Task: estimate the DFT-r2SCAN result for As_Si at the Σ11 (113)[1-10] symmetric tilt grain boundary in CaF2-type NiSi2 (substitutional at a Si site 1.3 Å from the GB plane, one solute per 0.72 nm²) (remark: not checked against measurements).
Answer: E_seg vs. substitutional solute in bulk NiSi2 (E_seg < 0: segregation favored) -0.24 eV